First-principles data

formula & symmetry & case & method & remark & result & experiment \\
\hline
Mo$_2$Sc$_2$BC$_2$ & P1 & - & hybrid DFT (HSE06) & - & theoretical electronic band gap 0.0 eV & - \\
ordered Sn$_{0.25}$Si$_{0.75}$(100) surface & Pmmn & 12.1 Å thick hydrogen-passivated film & DFT (r2SCAN) & - & IP 4.8 eV & - \\
MgLi2SiS4 & I-42m & - & optB88-vdW & - & hole effective mass m$_h$* harmonically averaged over directions 1.465 m_e; VRH shear modulus G 19.27 GPa; polycrystalline Young's modulus (Hill) 50.43 GPa; elastic stiffness constant C$_{11}$ 66.61 GPa; elastic stiffness constant C$_{12}$ 43.37 GPa; elastic stiffness constant C$_{13}$ 32.99 GPa & - \\
Zr$_5$CaN$_6$(010) surface & C2/m & 9.7 Å thick film & DFT (r2SCAN) & - & avg. NN distance r$_{NN}$ 2.212 Å; film thickness measured between the outermost atomic centers 8.069 Å; smallest interatomic separation 2.116 Å & - \\
ThNa$_2$P$_2$(10$\bar{1}$1) surface & P$\bar{3}$m1 & 10.1 Å thick film & DFT (r2SCAN) & - & CBM depth below vacuum 2.0 eV & - \\
SnAuMg$_2$(110) surface & P4/mmm & 13.8 Å thick film & r²SCAN+rVV10 & doubtful: it includes the strain energy of another functional's geometry & E$_{surf}$ 0.9 J/m2 & - \\
paraelectric SbSI & - & neutral I monovacancy, 24-atom cell, chemical potentials of the pure elements & r²SCAN+D3(BJ) & - & E$_f$ 2.3 eV & - \\
Zn$_2$AuLa$_3$(110) surface & P4/mmm & 5.3 Å thick film & DFT (r2SCAN) & - & E$_{surf}$ 0.9 J/m2 & - \\
Ir$_2$ScBa$_3$O$_9$ & P$\bar{3}$m1 & Y incorporated on the Ba sublattice (site 1 of 2), sublattice concentration 1/6 & vdW-DF-C09 & - & electronic DOS in a window of about ±0.4 eV centered on the Fermi energy 0.570 states/eV per atom; spin polarisation of the electronic states near the Fermi level -3.03 %; net μ$_{spin}$ per cell 1.285 μ_B; largest local magnetic moment (spin contribution) 0.395 μ_B & - \\
PtLaGe$_3$(100) surface & I4mm & 4.5 Å thick film & r²SCAN+SOC & - & theoretical electronic band gap 0.0 eV & - \\
La2WMoC3 & Cm & (010) surface, 6.8 Å film & DFT (r2SCAN) & - & avg. NN distance r$_{NN}$ 2.153 Å; film thickness measured between the outermost atomic centers 5.319 Å; smallest interatomic separation 1.973 Å & - \\
3C-AlN & - & - & AFQMC & - & bulk modulus B 209 GPa & AlN (hexagonal, P63mc): bulk modulus = 207.9 GPa \\
CrVCaB$_6$ & Imm2 & - & OFR2 & - & V/N 9 Å^3/atom & - \\
TaCuSrS$_4$(010) surface & P2$_1$/m & 8.3 Å thick film & hybrid DFT (HSE06) & - & E$_{surf}$ 0.1 J/m2 & - \\
BaMg5Au2 & Immm & In substituting for Mg (2-fold site), 1 in 20 & optPBE-vdW & - & substitutional energy 0.0 eV & - \\
Rh3Sn & P63/mmc & (10-10) surface, 14.5 Å film & DFT (r2SCAN) & - & avg. NN distance r$_{NN}$ 2.697 Å; film thickness measured between the outermost atomic centers 12.89 Å; smallest interatomic separation 2.604 Å & - \\
Ga$_2$Zn$_2$Sc & I4/mmm & Tl incorporated on the Ga sublattice, sublattice concentration 1/10 & DFT (r2SCAN) & - & electronic DOS in a window of about ±0.4 eV centered on the Fermi energy 0.248 states/eV per atom & - \\
Tl3Cd2I7 & Pbam & (010) surface, 7.4 Å film & DFT (LDA) & - & IP 5.8 eV & - \\
MoZrS$_4$ & P$\bar{3}$m1 & N incorporated on the S sublattice (site 4 of 4), sublattice concentration 1/32 & rVV10 & - & electronic DOS in a window of about ±0.4 eV centered on the Fermi energy 0.241 states/eV per atom & - \\
Zn$_2$Cu$_9$Ge & P4/mmm & - & HISS & - & electronic DOS in a window of about ±0.4 eV centered on the Fermi energy 0.202 states/eV per atom & - \\
ZnAu$_2$MgBa & - & (100)-oriented slab, ≈9 Å thick, Au → Ag substitution at the outermost Au sites & DFT-PBEsol & - & work function φ 3.4 eV & - \\
VTiCN & R3m & neutral C vacancy (next to 6 V), 32-atom cell & DFT (r2SCAN) & - & mean radial shift ⟨Δr⟩ of the defect's first neighbours (negative if inward) 0.122 Å; maximum host-atom displacement Δr$_{max}$ 0.143 Å & - \\
orthorhombic LuLaO$_3$ & - & - & DFT (r2SCAN) & - & photon energy at which the absorption coefficient reaches 10 μm⁻¹ 5.126 eV; reflectance (589 nm) 13.20 %; n at 589 nm 2.141; 589 nm extinction coefficient 0.000; n at 193 nm 2.521; 193 nm extinction coefficient 0.711 & - \\
AlGa$_2$N$_2$P & P6$_3$mc & - & rMS-RPBEl & - & electronic DOS in a window of about ±0.4 eV centered on the Fermi energy 0.046 states/eV per atom & - \\